DFT results

A C atom occupying a Zn lattice site in zinc oxide (charge state +2, off-center C, free-carrier scattering neglected, defect concentration 1×10²⁰ cm⁻³, 300 K, RTA) was studied in PBEsol (partly with r2SCAN force constants) + T-matrix and Boltzmann transport (remark: the same calculation in r2SCAN missed its lab check on dopants that give free carriers; the defect's scattering is probably a little low; rough, as an atom is too loosely held to be harmonic), where its frequency below which phonons contribute 50% of κ_L equals 2.6 THz and its phonon mean free path (MFP) at which cumulative κ reaches 50% of the total equals 16 nm.
Within LC-ωPBE, a dangling bond on a Ga atom back-bonded to two Sb and one O, near the interface between Al2O3 and GaSb(001) terminated by Ga (0.2 Å into the GaSb from interface 1, the upper cation-terminated (001) face of GaSb against Al2O3, total charge 0, reaction: Ga• + H2 → Ga-H + H) (remark: one path at one site in one model; the released atom ends up bonded, not free; the products have a lower arrangement; not checked against measurements) is found to have a reverse barrier of 1.65 eV and a reaction energy, ΔE of 0.06 eV.
gaseous PHF2 (name: difluorophosphine) was studied in ωB97M-V//ωB97X-D3(BJ) (remark: not checked against measurements; the ion is at best metastable), where its EA (adiabatic) equals -0.01 eV and its VDE of the anion equals 2.52 eV.
Mo(CO)6 adsorbed on a full inhibitor layer of methanethiol (bound by MeSH → CH3S* + ½ H2; 7.8 per nm²), less one molecule per cell, on bare molybdenum(110) (1.54 nm² supercell) was studied in transition-state theory on r2SCAN+rVV10 (remark: not checked against measurements; with estimated vibrations), where its Arrhenius E_a for molecular desorption at 250 °C equals 0.37 eV, its log10 of the attempt frequency for molecular desorption in s⁻¹ at 250 °C equals 16.4, its log10 of the rate coefficient for molecular desorption in s⁻¹ at 150 °C equals 12.0 and its log10 of the rate coefficient for molecular desorption in s⁻¹ at 250 °C equals 12.8.
Within DFT (LDA), Mg and Zr co-doped wurtzite AlN (16.7% and 16.7% of cation sites, respectively) ((0001)-oriented film at -1% biaxial strain, single Al32Mg8Zr8N48 special quasirandom structure, monodomain) (remark: the same calculation in r2SCAN+rVV10 missed its lab check) is found to have an effective piezoelectric coefficient d33,f of a clamped film along the film normal of 9.38 pm/V.
The reaction Ru(tmm)(CO)3 → Ru(CO)3* + tmm* (Ru(tmm)(CO)3 = tricarbonyl(trimethylenemethane)ruthenium) at a full inhibitor layer of hexanethiol (bound by HexSH → C6H13S* + ½ H2; 6.1 per nm²), less one molecule per cell, on bare copper(111) (1.48 nm² slab cell, gas phase at 10 Pa) was studied in transition-state theory on optB88-vdW//r2SCAN+rVV10 (remark: not checked against measurements; a surface atom is drawn up, over an unknown barrier; from a constrained structure, not a true saddle; with estimated vibrations), where its common logarithm of the forward reaction rate coefficient (per second, from the adsorbed state) at 250 °C equals -25.4.
Within LC-ωPBE-D3(BJ)/SMD//B3LYP-D4, the aqueous Si–O cleavage reaction between NH2OH (reacting at its O site) and Si(OSiH3)(OH)2-OSiH3 (a molecular model of SiO2) (3 additional explicit water molecules, 1 M etchant, associative mechanism) (remark: this method missed its lab check; the change with temperature is unreliable) is found to have a log10 of the reaction rate per bond in 1/s from the Eyring equation at 80 °C with 1 M etchant of -2.2.
Within r2SCAN on r2SCAN+rVV10 geometries, an N atom (bonded to 2 H and C, and to Ru of the surface) of intact adsorbed tBuNH2 on bare Ru(0001) (coverage 0.99 per nm²) is found to have a N Bader charge (ground state) of -1.17 e, a final-state partial charge on N from Bader analysis, including the charge of the core hole of -1.27 e and an adsorbate's uptake of Bader electrons in response to core ionisation (overstates the charge transfer) of 0.49.
Within PBEsol on r2SCAN geometries, vacancy-mediated migration of Ag in CNTi2 in I41/amd (ordered alloy, substitutional on the Ti site, paired with a Ti vacancy) (remark: not checked against measurements; the host rearranges differently round the pair and the lone vacancy) is found to have a solute–vacancy binding energy (positive = attractive) of 1.48 eV.
one Zn atom replacing In in the vicinity of the bixbyite-type In2O3(001)/amorphous Al2O3 interface (in the bixbyite In2O3 region, d = 3.9 Å from interface 1) was studied in TASK (remark: one site in one model; shallow levels aren't counted), where its equilibrium charge state (E_F at the VBM of bixbyite-phase In2O3) equals 0.00 e and its ground-state defect charge q for ε_F at the conduction-band minimum of In2O3 (bixbyite) equals -1 e.
Interstitial Pt in aluminum nitride was studied in hybrid DFT (HSE06) (remark: a lower state may be missing; this method missed its lab check on levels), where its ZPL energy for electron capture by the +1 charge state equals 3.78 eV, its E_rel (e⁻ capture at q = +1) equals 1.06 eV, its mean phonon energy of the q → q − 1 electron-capture transition with q = +1 equals 67 meV, its classical energy barrier to non-radiative electron capture by the defect in charge state +1 equals 1.73 eV, its free-to-bound emission peak (radiative electron capture, initial q = +1) equals 2.71 eV and its 300 K emission peak width (FWHM) for capture of a CBM electron by the +1 charge state equals 0.68 eV.
Si on Ta's site in amorphous TaN (mean over sites) was studied in DFT (r2SCAN) (remark: not checked against measurements; a learned potential made the glass; some hops don't start from their lowest state; sites were chosen for an easy hop of the host's atom), where its dopant–vacancy pair binding energy, adjacent Ta vacancy, positive if attractive equals 0.28 eV, its migration barrier into a neighboring Ta vacancy equals 0.56 eV and its vacancy-mechanism activation energy referenced to Ta self-diffusion, ΔE_m − E_b with E_b positive for attraction equals -1.32 eV.
Within hybrid DFT (HSE06), a Hf atom occupying a Ta lattice site in anosovite-type tantalum(V) nitride (substitutional on Wyckoff letter c (multiplicity 4), nitrogen coordination number 6, mean neighbour distance 2.08 Å) is found to have a highest thermodynamically stable charge state of 3 e and a q_min (lowest stable charge state) of -1 e.
Within harmonic transition-state theory on r2SCAN+rVV10//rev-vdW-DF2, the reaction O2* → 2 O* on Mo/Si-terminated tetragonal MoSi2(110) (remark: the same calculation in rev-vdW-DF2 missed its lab check on barriers; it probably has a faster way to split; the saddle is mainly another motion than the bond's breaking) is found to have a log10 k_f(200 °C) in s⁻¹ of 11.5, a log10 k_f(300 °C) in s⁻¹ of 11.7, a log10 k_f(400 °C) in s⁻¹ of 11.9, a common logarithm of the rate constant of the back reaction in s⁻¹ per site, at 300 °C and unit coverages of -26.3 and a log10 of the reactive uptake coefficient per gas-surface collision at T = 300 °C of 0.0.
Within r2SCAN+rVV10, the reaction Zn-O + H2O → Zn-OH + H-O of one molecule with one Zn-O bond in glassy InGaZnO4 (for a single typical 1.89 Å bond, target Zn 4-fold coordinated by O, leaving O attached to 2 Ga and 1 Zn at 114° and 128° to the bond) (remark: this method missed its lab check on reaction energies; a learned potential made the glass; other bonds change too; the search is unsure in glasses with a metal; the attacked bond doesn't fully break) is found to have an energy of reaction from the separated gas molecule and glass, negative when energetically favored of -0.04 eV.
1T-ZrS2 monolayer, free-standing, with adjacent upper-face and lower-face S vacancies at minimum separation and one Cu atom (initial adsorption site, periodic layer of 46 atoms per supercell) was studied in HSE06+rVV10 on r2SCAN+rVV10 geometries, where its HOMO energy referenced to vacuum at the atom-bearing face equals -5.22 eV and its LUMO energy relative to the vacuum level on the atom's side equals -4.94 eV.
Within transition-state theory on optB88-vdW//r2SCAN+rVV10 (no better than guessing on published processes), the initial uptake of tricarbonyl(trimethylenemethane)ruthenium after the inhibitor acetylacetone (enol) (100 Pa; a layer with a one-molecule gap in each cell wherever it stays) on clean (0001) surface of ruthenium in comparison with amorphous SiO2 bearing 4.1 OH per square nanometer (precursor pressure of 10 Pa) (remark: r2SCAN+rVV10 missed its lab check on sticking probabilities; first steps on ideal surfaces, not a film's selectivity; one patch of a glass that a learned potential made; the limits are for a further step that takes 1 s or no time; the reference surface relaxed to a lower form; the slab has a lower form; this approach missed its lab check on selectivity; uptake on Ru(0001) is rough) is found to have a lower limit of log10 of the uptake-rate ratio Ru(0001)/SiO2 at 250 °C of 4.2, a lower limit of log10 of the uptake-rate ratio Ru(0001)/SiO2 at 350 °C of 3.8, an upper limit of the log10 uptake-rate ratio Ru(0001)/SiO2 at 250 °C of 6.4 and an upper limit of the log10 uptake-rate ratio Ru(0001)/SiO2 at 350 °C of 7.7.
Within r2SCAN+rVV10, GaN with dual cation substitution by Mg (12.5%) and Zr (12.5%) in the layered-hexagonal (h-BN-type) phase, layers held planar (unstressed, disorder represented by a single Ga36Mg6Zr6N48 quasirandom cell) (remark: not checked against measurements) is found to have a unit-cell dimension a of 3.395 Å and a unit-cell dimension along the c axis of 4.637 Å.
Within r2SCAN+rVV10, a surface Si atom (bonded to 2 O and C, and to O of the adsorbate; 1.8 Å below the adsorbate-free surface's top heavy atom) beside reacted MeCHO (turned into C3H7O (with CH3 from the slab, on Si)) on amorphous SiO2 bearing 4.1 silicon-bound CH3 groups per square nanometer (coverage = 0.69/nm2) (remark: one small patch, and a learned potential made the glass; other products may be lower) is found to have a length of the shortest silicon–oxygen bond of 1.63 Å, a max. Si-O bond distance of 1.64 Å, a bond length d(Si-C) of 1.84 Å and a silicon–oxygen bond distance to the adsorbate of 1.62 Å.
CaCu5 in P6/mmm was studied in r2SCAN + SOC (remark: not checked against measurements), where its G/A (ballistic) across (0001) equals 0.924 ×10¹⁵ S/m², its G/A (ballistic) across (10-10) equals 0.640 ×10¹⁵ S/m², its G/A (ballistic) across (11-20) equals 0.660 ×10¹⁵ S/m², its G/A (ballistic) across (10-11) equals 0.866 ×10¹⁵ S/m² and its orientation-averaged ballistic conductance per unit area equals 0.773 ×10¹⁵ S/m².
F segregated at the Σ3 (112)[1-10] symmetric tilt grain boundary in fcc Rh (areal solute density 1/0.71 nm⁻²) was studied in DFT (PBEsol) (remark: only its sign in r2SCAN was checked against measurements), where its Rice-Wang change in work of separation per solute atom, solute at its most stable site on either fracture surface (negative if embrittling) equals -3.51 eV.
Within LDA on r2SCAN+rVV10 geometries, Y in place of Hf paired with a vacancy of O at the 180° domain wall on (010) in polar orthorhombic (Pca21) Hf0.5Zr0.5O2 (with the tetragonal pattern reversed and the polar layers in register, which is locally Pbca, cations ordered in planes that alternate along c, charge +1, defect at (0, 0, 0) and (-0.25, -0.25, -0.25) of the non-polar parent's cell, 3-fold O site, one defect per 53 Å² of wall, wall moving with oxygen crossing the cation plane) (remark: not checked against measurements; a lower path may be missing; a well on the path isn't counted; uncorrected for its images' field, which can attract the wall) is found to have an overall activation energy for the domain wall to cross the defect, easier direction of 0.838 eV and an overall barrier to wall passage through the defect, higher-barrier direction of 1.588 eV.
Within r2SCAN (VASP), arsenic on a germanium site at a coherent twin boundary (CTB) on (111) in germanium in Fd-3m (q = 0, impurity together with the carrier it contributes, as at high dopant concentration) (remark: not checked against measurements) is found to have a segregation energy at the site closest to the fault plane (negative = bound) of -0.040 eV.
Within rev-vdW-DF2//r2SCAN+rVV10, the removal of one surface atom as AlCl(g) on initially bare Al(110), after adsorbing 6.7 Cl per nm² (0.90 nm² cell) (remark: not checked against measurements; an upper bound) is found to have a lowest-energy removal cost among the sites examined, any ligands taken off the surface of 1.99 eV.